According to r2SCAN+rVV10, substitutional Zn on the Tl site in hexagonal thallium bromide (No. 194) (1 of 18 replaced) has a ΔE_sub of 1.80 eV.

According to hybrid DFT (HSE06), In substituting for Zn (5-fold site) in Sr2PdZn3Ga4 (C222) (1 in 9) has a ΔE_sub of -0.04 eV.

According to hybrid DFT (HSE06), substitutional Zn on the Al site in orthorhombic GaAl2BP4 (No. 38) (1 of 8 replaced) (remark: doubtful: it includes the strain energy of another functional's geometry) has a ΔE_sub of 1.66 eV.

At the PET-MAD-S 1.6 (machine-learned potential) level, substitutional Mg on the Cu site (site 1 of 2) in orthorhombic Cu2InAlO4 (No. 51) (1 of 8 replaced) shows a ΔE_sub of -1.50 eV.

According to rVV10, In substituting for Sn (next to 3 Br and 3 I) in Sn3Br2I4 (P-3m1) (1 in 12) has a ΔE_sub of 0.51 eV.

At the DFT (LDA) level, substitutional Te on the Sb site in orthorhombic InGa4As4Sb (No. 44) (1 of 5 replaced) (remark: doubtful: it includes the strain energy of another functional's geometry) shows a ΔE_sub of -0.05 eV.

At the DFT (LDA) level, substitutional Ge on the S site in zinc-blende cadmium sulfide (1 of 16 replaced) (remark: doubtful: it includes the strain energy of another functional's geometry) shows a ΔE_sub of 4.02 eV.

According to rMS-RPBEl, substitutional Be on the Si site in tetragonal iron disilicide (1 of 16 replaced) has a ΔE_sub of -0.13 eV.